Simulation summary

GdCo2Ge2 [I4/mmm] by PET-OMat-S (machine-learned potential) -> enthalpy of formation -0.60 eV per atom
KOS₂V₂ [P4/mmm, no. 123] by PBEsol -> computed electronic band gap 0.00 eV
CH₄N₂Se [Pmc2₁, no. 26] by HSE06+D3 -> mean atomic volume 12.0 Å³ per atom
FeMn₄Pd₄Pt [P4mm, no. 99] by PBEsol+SOC (remark: not the ground state) -> DOS within ~0.2 eV of EF 0.514 states/eV per atom, largest on-site spin moment 3.932 μB, max. abs. orbital moment on a single atom 0.087 μB